DFT-PBEsol gives ordered In<sub>0.5</sub>Sc<sub>0.5</sub>N (Pna2<sub>1</sub>) a density ρ of 5.271 g/cm³, a mean nearest-neighbour distance of 2.107 Å, an a of 6.117 Å, a b-axis lattice constant of 7.052 Å, a length of lattice vector c of 5.486 Å and a minimum distance from In to any other atom of 2.157 Å.

DFT-PBEsol gives TmCo3Ag2 (#191) a density ρ of 9.992 g/cm³, a mean nearest-neighbour distance of 2.593 Å, an a of 4.986 Å, a length of lattice vector c of 4.334 Å and a mean bond length between the Tm site and its 18 nearest neighbours of 3.162 Å.

DFT-PBE predicts that Hf3SnO8 (P4/mmm) has a density ρ of 9.731 g/cm³, a mean nearest-neighbour distance of 2.211 Å, an a of 3.614 Å, a length of lattice vector c of 10.22 Å and a mean bond length between the Sn site and its 8 nearest neighbours of 2.220 Å.

DFT-PBEsol predicts that VFe (Cmmm) has a density ρ of 7.635 g/cm³, a mean nearest-neighbour distance of 2.462 Å, an a of 2.928 Å, a b-axis lattice constant of 4.006 Å, a length of lattice vector c of 3.960 Å and a mean bond length between the V site and its 14 nearest neighbours of 2.635 Å.

DFT-PBE gives Zr<sub>2</sub>TiCrN<sub>4</sub> (P2/m) a density ρ of 6.591 g/cm³, a mean nearest-neighbour distance of 2.172 Å, an a of 5.307 Å, a b-axis lattice constant of 3.142 Å, a length of lattice vector c of 5.440 Å and a lattice angle β of the conventional cell of 110.0 °.

DFT-PBEsol predicts that AsInP<sub>2</sub> (Cm) has a density ρ of 4.973 g/cm³, a mean nearest-neighbour distance of 2.452 Å, an a of 14.34 Å, a b-axis lattice constant of 3.845 Å, a length of lattice vector c of 9.168 Å and a lattice angle β of the conventional cell of 93.89 °.

DFT-PBE predicts that NbSi7C8 (R3m) has a density ρ of 3.648 g/cm³, a mean nearest-neighbour distance of 1.911 Å, an a of 3.122 Å, a length of lattice vector c of 62.38 Å and a mean bond length between the Nb site and its 4 nearest neighbours of 2.076 Å.

DFT-PBEsol predicts that B2 NiAl (Pm-3m) has a density ρ of 6.071 g/cm³, a mean nearest-neighbour distance of 2.478 Å, an a of 2.862 Å and a mean bond length between the Ni site and its 8 nearest neighbours of 2.478 Å. As measured, it has a density of 5.86 g/cm³ and a = 2.88 Å (B2, kappa-iii precipitate in cast nickel-aluminium bronze).

DFT-PBEsol gives Rb<sub>2</sub>SeCl<sub>3</sub>I<sub>3</sub> (R3m) a density ρ of 3.880 g/cm³, a mean nearest-neighbour distance of 2.809 Å, an a of 7.742 Å, a length of lattice vector c of 18.23 Å and a mean bond length between the Se site and its 3 nearest neighbours of 2.447 Å.

DFT-PBE gives CaIn<sub>2</sub>Al<sub>2</sub> (Imm2) a density ρ of 4.310 g/cm³, a mean nearest-neighbour distance of 2.851 Å, an a of 4.390 Å, a b-axis lattice constant of 4.848 Å, a length of lattice vector c of 11.72 Å and a mean bond length between the Ca site and its 16 nearest neighbours of 3.631 Å.

DFT-PBEsol predicts that Be4SeTe3 (P-4m2) has a density ρ of 4.978 g/cm³, a mean nearest-neighbour distance of 2.365 Å, an a of 3.892 Å, a length of lattice vector c of 10.96 Å and a mean bond length between the Be site and its 4 nearest neighbours of 2.381 Å.

DFT-PBE gives ZrN (P-6m2) a density ρ of 7.074 g/cm³, a mean nearest-neighbour distance of 2.321 Å, an a of 3.130 Å, a length of lattice vector c of 2.912 Å and a mean bond length between the Zr site and its 6 nearest neighbours of 2.321 Å. Measurements on ZrN (cubic, Fm-3m) find a density of 7.09 g/cm³ (298 K).

DFT-PBE predicts that ordered Na<sub>0.5</sub>Li<sub>0.5</sub>S (P6<sub>3</sub>/mmc) has a density ρ of 1.998 g/cm³ and a mean nearest-neighbour distance of 2.489 Å.

DFT-PBEsol predicts that TaPtAl2 (Pmc21) has a density ρ of 11.44 g/cm³, a mean nearest-neighbour distance of 2.710 Å, an a of 4.526 Å, a b-axis lattice constant of 5.674 Å, a length of lattice vector c of 4.861 Å and a mean bond length between the Ta site and its 12 nearest neighbours of 2.814 Å.

DFT-PBEsol predicts that Hf<sub>3</sub>GeO<sub>8</sub> (Cmmm) has a density ρ of 8.701 g/cm³, a mean nearest-neighbour distance of 1.983 Å, an a of 6.679 Å, a b-axis lattice constant of 6.700 Å, a length of lattice vector c of 6.279 Å and a mean bond length between the Hf site and its 6 nearest neighbours of 2.078 Å.

DFT-PBE gives PbZnTe<sub>2</sub> (R-3m) a density ρ of 7.532 g/cm³, a mean nearest-neighbour distance of 3.004 Å, an a of 4.317 Å, a length of lattice vector c of 21.63 Å and a mean bond length between the Zn site and its 6 nearest neighbours of 2.925 Å.

rev-vdW-DF2 gives SiSeCl<sub>2</sub> (C2/m) a density ρ of 3.193 g/cm³, a mean nearest-neighbour distance of 2.223 Å, an a of 14.56 Å, a b-axis lattice constant of 3.139 Å, a length of lattice vector c of 9.070 Å and a lattice angle β of the conventional cell of 116.8 °.

PBE+D3(BJ) predicts that beta-In2Se3 (R-3m) has a density ρ of 6.215 g/cm³, a mean nearest-neighbour distance of 2.722 Å, an a of 3.979 Å, a length of lattice vector c of 27.27 Å and a mean bond length between the In site and its 6 nearest neighbours of 2.807 Å. Experiment gives it a = 4.025, c = 28.762 Å (α (rhombohedral, R)). Experiment gives In2Se3 (hexagonal) a density of 5.8 g/cm³ (298 K).

DFT-PBEsol gives Ir (P6<sub>3</sub>/mmc) a density ρ of 22.71 g/cm³, a mean nearest-neighbour distance of 2.708 Å, an a of 2.708 Å, a length of lattice vector c of 8.854 Å and a minimum distance from Ir to any other atom of 2.708 Å. Experiment gives Ir (native iridium, Fm-3m) a density of 22.65 g/cm³.

DFT-PBEsol gives ordered In<sub>0.4</sub>Ga<sub>0.6</sub>N (R3m) a density ρ of 6.508 g/cm³, a mean nearest-neighbour distance of 1.991 Å, an a of 3.313 Å, a length of lattice vector c of 40.97 Å and a mean bond length between the N site and its 4 nearest neighbours of 2.038 Å.

DFT (LDA) predicts that wurtzite SiC has a density ρ of 3.257 g/cm³, a mean nearest-neighbour distance of 1.876 Å, an a of 3.064 Å, a length of lattice vector c of 5.029 Å and a minimum distance from Si to any other atom of 1.876 Å. In experiments on it, the density is 3.2 g/cm³ (2H wurtzite, single crystal, X-ray density, X-ray diffraction) and a = 3.081, c = 5.039 Å (α, wurtzite).

DFT-r2SCAN predicts that CuSiO3 (Imm2) has a density ρ of 5.390 g/cm³, a mean nearest-neighbour distance of 1.810 Å, an a of 2.711 Å, a b-axis lattice constant of 10.82 Å, a length of lattice vector c of 5.867 Å and a mean bond length between the Cu site and its 4 nearest neighbours of 2.003 Å.

DFT-PBEsol gives MgCu2ZnO4 (P3m1) a density ρ of 5.053 g/cm³, a mean nearest-neighbour distance of 1.939 Å, an a of 3.213 Å, a length of lattice vector c of 10.32 Å and a mean bond length between the Cu site and its 4 nearest neighbours of 1.957 Å.

DFT-PBE gives Ba2SnRuO6 (#12) a density ρ of 6.833 g/cm³, a mean nearest-neighbour distance of 2.193 Å, an a of 11.06 Å, a b-axis lattice constant of 3.296 Å, a length of lattice vector c of 7.869 Å and a lattice angle β of the conventional cell of 90.29 °.

DFT-PBEsol gives MgCdGaAl<sub>3</sub>O<sub>8</sub> (R3m) a density ρ of 4.784 g/cm³, a mean nearest-neighbour distance of 1.949 Å, an a of 5.854 Å, a length of lattice vector c of 14.57 Å and a mean bond length between the Cd site and its 4 nearest neighbours of 2.084 Å.

DFT-r2SCAN gives ZnAl<sub>2</sub>O<sub>4</sub> spinel (-2.4% biaxial strain parallel to (001)) a density ρ of 4.722 g/cm³, a mean nearest-neighbour distance of 1.892 Å, a d<sub>min</sub>(Zn–first shell) of 1.934 Å, a longest Zn bond length in the first coordination shell of 1.934 Å and a perpendicular strain ε<sub>⊥</sub> along the (001) normal of 2.617 %. In experiments on unstrained ZnAl2O4 (spinel, Fd-3m), the density is 4.61 g/cm³ (X-ray density).

DFT-PBEsol gives LaScAl<sub>2</sub>O<sub>6</sub> (R3) a density ρ of 5.348 g/cm³, a mean nearest-neighbour distance of 1.959 Å, an a of 5.232 Å, a length of lattice vector c of 13.12 Å and a mean bond length between the La site and its 6 nearest neighbours of 2.492 Å.

DFT-PBEsol predicts that CsCl-type CoSi (Pm-3m) has a density ρ of 6.919 g/cm³, a mean nearest-neighbour distance of 2.385 Å, an a of 2.754 Å and a mean bond length between the Si site and its 8 nearest neighbours of 2.385 Å. Experiment gives CoSi (cubic, P213) a density of 6.6 g/cm³.

DFT-r2SCAN predicts that InCl (Cmcm) has a density ρ of 4.242 g/cm³, a mean nearest-neighbour distance of 2.819 Å, an a of 4.291 Å, a length of lattice vector c of 4.445 Å and a mean bond length between the Cl site and its 5 nearest neighbours of 3.084 Å. Measurements on InCl (Cmcm) find a density of 4.18 g/cm³ (red form).

PBE+D3(BJ) predicts that InB<sub>3</sub>N<sub>4</sub> (Pmm2) has a density ρ of 3.820 g/cm³, a mean nearest-neighbour distance of 1.493 Å, an a of 2.652 Å, a b-axis lattice constant of 6.056 Å, a length of lattice vector c of 5.503 Å and a mean bond length between the In site and its 3 nearest neighbours of 1.978 Å.

rev-vdW-DF2 gives NbSiCSn (R3m) a density ρ of 6.392 g/cm³, a mean nearest-neighbour distance of 2.166 Å, an a of 3.086 Å, a length of lattice vector c of 23.78 Å and a mean bond length between the Nb site and its 7 nearest neighbours of 2.985 Å.

DFT-PBE gives WSi3O8 (Pmm2) a density ρ of 6.147 g/cm³, a mean nearest-neighbour distance of 1.810 Å, an a of 6.069 Å, a b-axis lattice constant of 6.149 Å, a length of lattice vector c of 5.735 Å and a mean bond length between the W site and its 6 nearest neighbours of 1.983 Å.